Computed values

hexagonal YPd2Ag3 (P6/mmm, no. 191) was studied in r²SCAN, where its electron occupation of the 4d subshell per yttrium atom equals 1.7, its Y 4d-band center vs. EF (occupied states) equals -2.65 eV, its electron occupation of the 4d subshell per palladium atom equals 9.5, its Pd 4d-band center vs. EF (occupied states) equals -2.67 eV, its electron occupation of the 4d subshell per silver atom equals 9.8 and its Ag 4d-band center vs. EF (occupied states) equals -4.97 eV.

La2Ni2Ga3Sn (Cmmm) was studied in r²SCAN, where its electron occupation of the 5d subshell per lanthanum atom equals 2.1, its La 5d-band center vs. EF (occupied states) equals -2.18 eV, its electron occupation of the 4f subshell per lanthanum atom equals 0.2, its La 4f-band center vs. EF (occupied states) equals -1.47 eV, its electron occupation of the 3d subshell per nickel atom equals 8.9 and its Ni 3d-band center vs. EF (occupied states) equals -1.93 eV.